{"compound": "InRhLa", "space_group": "C2/m, monoclinic", "method": "r2SCAN", "interband imaginary permittivity ε″ at 0.5 eV": 55, "interband imaginary permittivity ε″ at 0.75 eV": 34, "interband imaginary permittivity ε″ at 1 eV": 26, "interband imaginary permittivity ε″ at 1.25 eV": 23, "interband imaginary permittivity ε″ at 1.5 eV": 22, "interband imaginary permittivity ε″ at 2 eV": 21}
{"compound": "TaMo3", "space_group": "Immm", "method": "r2SCAN", "shear modulus μ [GPa]": 115, "Young's modulus [GPa]": 301, "Poisson ratio": 0.30, "ρ [g/cm^3]": 12.1, "modulus of hydrostatic compression [GPa]": 257, "universal anisotropy": 0.31}
{"compound": "Al4AuPtBa2", "space_group": "Amm2, orthorhombic", "method": "r2SCAN", "density of electronic states at εF [per eV per atom]": 0.50}
{"compound": "Cu2Pd8Ge", "space_group": "C2/m, monoclinic", "method": "r2SCAN", "interband imaginary permittivity ε″ at 0.5 eV": 94, "interband imaginary permittivity ε″ at 0.75 eV": 67, "interband imaginary permittivity ε″ at 1 eV": 53, "interband imaginary permittivity ε″ at 1.25 eV": 41, "interband imaginary permittivity ε″ at 1.5 eV": 30, "interband imaginary permittivity ε″ at 2 eV": 20}
{"compound": "Li4AgCu3F12", "space_group": "Im-3", "method": "r2SCAN+U", "reflectance (λ = 450 nm) [%]": 6, "reflectance (λ = 550 nm) [%]": 8, "reflectance (λ = 633 nm) [%]": 4, "reflectance (λ = 650 nm) [%]": 4}
{"compound": "Y5Pt2In4", "space_group": "Pbam", "method": "r2SCAN", "shear modulus μ [GPa]": 40.3, "Young's modulus [GPa]": 103, "Poisson ratio": 0.28, "ρ [g/cm^3]": 8.00, "modulus of hydrostatic compression [GPa]": 75.9, "universal anisotropy": 0.29}
{"compound": "Mn4O7F", "space_group": "P21", "method": "r2SCAN+U", "cell volume per atom [Å³/atom]": 10}
{"compound": "RuCoMg2Sb2", "space_group": "Ibam, orthorhombic", "method": "r2SCAN", "enthalpy of formation [eV atom⁻¹]": -0.3}
{"compound": "Pd3RhLa6", "space_group": "P21/c, monoclinic", "method": "r2SCAN", "La 5d orbital occupancy per atom": 2.0, "normalized first moment of the occupied La 5d projected density of states about EF [eV]": -1.88, "La 4f orbital occupancy per atom": 0.2, "normalized first moment of the occupied La 4f projected density of states about EF [eV]": -2.21, "Rh 4d orbital occupancy per atom": 8.3, "normalized first moment of the occupied Rh 4d projected density of states about EF [eV]": -3.01}
{"compound": "OsLu2Ba3O9", "space_group": "P-3m1, trigonal", "system": "189Os Mössbauer spectrum", "method": "r2SCAN", "δ(Os) relative to the ¹⁸⁹Ir source [mm/s]": -0.92}
{"compound": "InSc3O", "space_group": "Cmcm, orthorhombic", "method": "r2SCAN", "EFG Vzz (In) [×10²¹ V/m²]": 3.73, "asymmetry parameter of the electric field gradient at In": 0.52, "absolute value of eQV_zz/h at the indium nucleus [MHz]": 69.7, "frequency of the uppermost In NQR line [MHz]": 11.4, "EFG Vzz (O) [×10²¹ V/m²]": -2.89, "asymmetry parameter of the electric field gradient at O": 0.02}
{"compound": "Sn4CuIr3La2", "space_group": "P-4m2, tetragonal", "system": "193Ir Mössbauer spectrum", "method": "r2SCAN", "site-averaged isomer shift δIS (rel. to Ir metal) [mm/s]": 0.10}
{"compound": "Ti3ZrN4", "space_group": "Cmmm, orthorhombic", "method": "r2SCAN", "unscreened Drude ħω_p [eV]": 7.24, "minimum unscreened plasma energy over polarizations [eV]": 7.12, "lowest bulk plasmon energy [eV]": 2.78, "width of the transparency window above the plasmon [eV]": 0.00, "plasmonic figure of merit −ε′/ε″ at 633 nm": 3.8, "αs (opaque sample) [%]": 22}
{"compound": "PdSe2", "space_group": "C2/c, monoclinic", "method": "r2SCAN", "C46 [GPa]": 3.1}
{"compound": "Ruddlesden-Popper ZrBa2O4", "method": "r2SCAN", "r2SCAN-calculated gap in the absence of spin-orbit effects [eV]": 3.62}
{"compound": "C10H8Br2N2Pb", "space_group": "C2/c, monoclinic", "method": "r2SCAN+rVV10", "avg. Bader charge (N) [e]": -1.34, "avg. Bader charge (H) [e]": 0.10, "avg. Bader charge (Pb) [e]": 1.23, "avg. Bader charge (C) [e]": 0.20, "avg. Bader charge (Br) [e]": -0.67}